1. RuYB2 (space group No. 62), r2SCAN structure, axes b < a < c: r2SCAN+SOC + Boltzmann transport with a constant mean free path (remark: the same calculation in r2SCAN missed its lab check) apparent Hall density at T = 295 K based on the magnitude of the average RH 1.43 ×10²² cm⁻³, Hall mobility at 295 K divided by the mean free path in nm 1.82 cm²/Vs
2. bixbyite In2O3 (space group No. 206), Pd(i) defect: r2SCAN (remark: the spin is unsure; a lower state may be missing) local magnetic moment on the Pd atom in charge state +2, within its PAW sphere 1.16 μ_B, local magnetic moment on the Pd atom in charge state +1, within its PAW sphere 0.69 μ_B
3. Sb–Os pair (neutral atoms, isolated), lowest electronic state found: scalar-relativistic r2SCAN energy difference ΔE between the second-lowest and lowest electronic configurations found at a separation of 0.4 Å 0.56 eV, energy difference ΔE between the second-lowest and lowest electronic configurations found at a separation of 0.45 Å 0.73 eV, energy difference ΔE between the second-lowest and lowest electronic configurations found at a separation of 0.5 Å 0.83 eV, energy difference ΔE between the second-lowest and lowest electronic configurations found at a separation of 0.9 Å 0.76 eV, energy difference ΔE between the second-lowest and lowest electronic configurations found at a separation of 1 Å 0.36 eV, energy difference ΔE between the second-lowest and lowest electronic configurations found at a separation of 1.1 Å 0.59 eV
4. gas-phase reaction HN(CH3)2 + Si(O)(OSiH3)3 → CH3NHCH2 + Si(OH)(OSiH3)3, second reactant: a molecular model of a non-bridging oxygen, which is an Si-O radical; surface modeled: silica: PW6B95-D3(BJ)//ωB97X-D3(BJ) (remark: not checked against measurements) heat of reaction ΔH at 298 K -123.6 kJ mol⁻¹
5. non-polar orthorhombic (Pbcn) HfO2 with Gd on 6.25% of the cation sites, Ce on 3.12% of the cation sites and compensating vacancies on 1.56% of the O sites, stress-free, one quasi-random Hf29Gd2CeO63 cell: r2SCAN (remark: not checked against measurements) energy referenced to the polar Pca21 structure 50.9 meV per formula unit
6. amorphous InGaZnO4 with a low mass density of 5.24 g cm⁻³, Ga atom (bonded to 4 O; 3.96 Å from the defect) at interstitial H (charge -1; as H on metal; nearest metals In at 1.7 Å, Ga at 3.1 Å, Ga at 3.5 Å, Zn at 3.7 Å and Ga at 3.7 Å): LAK on r2SCAN geometries (remark: such values missed their lab check; a learned potential made the glass; usually not the lowest form at this charge; the sign means little, as η is near 1) C_Q(⁷¹Ga) -14.4 MHz
7. Si(100)-(2×1):H with one H per dimer atom, reaction MoCl5 → MoCl4* + Cl* (opening one of the surface's Si-Si bonds), 1.18 nm² cell: HSE06-D3(BJ)//r2SCAN+rVV10 (remark: r2SCAN+rVV10 missed its lab check on barriers; a lower path may exist) surface reaction barrier starting from the adsorbed state 0.99 eV, ETS relative to the separated reactants -0.01 eV
8. monoclinic HfO2 (space group P21/c), interstitial Co: r2SCAN with HSE06 band edges (remark: a lower state may be missing; such peaks were too low in GaN) PL band maximum ħω_max for radiative capture of a VBM hole in charge state +1 1.85 eV
9. first transition state in the aqueous oxidation of the Si-H bond of Si(SiH3)(OH)2-H (a cluster model of silicon) by HO2⁻, 3 further explicit waters, etchant at 1 mol/L, multistep oxidation; at this point: Si-O forms: ωB97M-V/SMD//B3LYP-D4 WBI(Si–H_leaving) 0.81, charge of the central Si in Knizia's intrinsic atomic orbital scheme 1.23 e, IAO atomic charge on the departing H atom -0.26 e, Wiberg bond index (WBI) for the incipient Si–O bond 0.22
10. amorphous InZnO_x (In/Zn = 1/2), Zn atom (bonded to 5 O; to 4 O without the defect; 3.27 Å from the defect) at interstitial H (charge -1; as H on metal; nearest metals Zn at 1.6 Å, In at 2.3 Å, In at 2.5 Å, Zn at 2.8 Å and In at 3.1 Å): LAK on r2SCAN geometries (remark: such values missed their lab check; a learned potential made the glass; the structure isn't a minimum in HSE06; usually not the lowest form at this charge; includes a lasting rearrangement of the glass) ⁶⁷Zn C_Q 11.8 MHz
11. vitreous Si4O5N2, one HCl molecule, at one cell's lowest site, centred 2.81 Å from the nearest atom of the undisturbed glass, closest contact H to O 1.69 Å: r2SCAN on r2SCAN+rVV10 geometries (remark: not checked against measurements; a learned potential made the glass; for the intact gas, which may also react with the glass) solution energy (relative to the free gas, negative if bound) 0.09 eV
12. 2H-MoSe2, La(Mo) defect: HSE06 (remark: the carriers may be the host's own; not converged with the cell's size; not checked against measurements) ZPL position for electron capture by a center of charge 0 1.01 eV, Franck–Condon relaxation energy on electron trapping by the 0 charge state 0.02 eV, PL peak position for radiative electron capture by the 0 charge state 0.99 eV, PL band width W(300 K) for electron capture by the 0 state 0.08 eV
13. amorphous 1:1:4 indium-gallium-zinc oxide, Ga atom (bonded to 4 O; 3.88 Å from the defect) at an O vacancy holding two H (charge +2; as one H on metal and a hydroxyl; the missing O was bonded to 4 Zn; nearest metals Zn at 2.0 Å, Zn at 2.3 Å, Zn at 2.3 Å, Zn at 2.3 Å and Zn at 3.5 Å): r2SCAN (remark: not checked against measurements; a learned potential made the glass; without the cell's charged background, about 0.2 eV higher per unit of positive charge; with the core hole its sign may differ) initial-state chemical shift of the Ga 1s binding energy from its mean in the defect-free film 0.10 eV, Ga 1s binding energy shift without final-state effects, relative to the same atom in the absence of the defect -0.05 eV
14. bulk NiCl2 crystal (space group R-3m), etch reaction NiCl2(s) + 2 PF3(g) → NiCl2(PF3)2(g): RPBE//r2SCAN+rVV10 (remark: only r2SCAN+rVV10 has a lab check's verdict) overall reaction energy per removed atom -0.18 eV
15. bare W(110), surface W atom (bonded to 10 W, and to O of the adsorbate; 0.1 Å above the adsorbate-free surface's top heavy atom; one of 2 alike) beside intact adsorbed CO2, coverage 0.88 per nm²: RPBE ΔSCF on r2SCAN+rVV10 geometries (remark: its lab check passed, but had no case like this; at best metastable, as a reacted form is lower) binding energy Eb of the tungsten 4f7/2 level with respect to the Fermi energy after calibration to one experimental line 31.38 eV, W 4f7/2 binding energy shift relative to the substrate peak -0.01 eV
16. GaN(0001) with H background coverage around the reaction site, reaction SiH2(g) + NH2* → NH(SiH3)* (insertion in a surface bond) at a surface Ga atom, H on three top atoms in four, a neighbouring Ga bears H, 1.05 nm² cell: r2SCAN+rVV10 (remark: not checked against measurements; a higher saddle may lie on the way; the surface rearranged as it relaxed) barrier height referenced to the adsorbed state 3.28 eV, energy barrier of the reverse step 2.65 eV